Calculated properties

- BiVO4 (space group C2): r2SCAN magnetic moment per atom 0.00 Bohr magnetons per atom
- S4Sn3 (space group C2/m): a photodiode's simulation (drift-diffusion, with HSE06's gap and carriers and r2SCAN+rVV10's spectrum) photodetector bandwidth 7.34 GHz, η × f_3dB 7.27 GHz, J_sat 1448.5 A/cm², photodiode quantum efficiency (QE) at 980 nm 99 %
- Rb3Bi4O12 (space group Im-3m): r2SCAN D_calc 7.08 g cm⁻³, E_hull (compound itself excluded from the hull) 217 meV atom⁻¹, cohesive energy 3.35 eV per atom, total density of states (TDOS) at EF 0.41 per eV per atom
- BiGa4Sb3 (space group Pmn21): r2SCAN D_calc 5.99 g cm⁻³, E_hull (compound itself excluded from the hull) 16 meV atom⁻¹, cohesive energy 2.83 eV per atom, total density of states (TDOS) at EF 0.00 per eV per atom
- AgNO3 (space group P212121): r2SCAN+D3 position of the strongest infrared absorption line 1296 cm⁻¹, band strength A of the most intense infrared absorption 1381 km/mol per formula unit, total IR intensity per unit volume 44.71 km/mol per Å³, strength of the most intense infrared absorption line normalised to the summed strength of all lines 50 %, highest Γ-point phonon frequency without LO–TO splitting 1406 cm⁻¹
- Be2N2Zn (space group Cmc21), (010)-oriented surface: r2SCAN γ_surf 1.20 J m⁻²
- Au2SnU (space group I4/mmm): r2SCAN magnetic moment per atom 0.00 Bohr magnetons per atom
- CdSc2O4 (space group Fd-3m), (100) surface: r2SCAN ionization energy 5.55 eV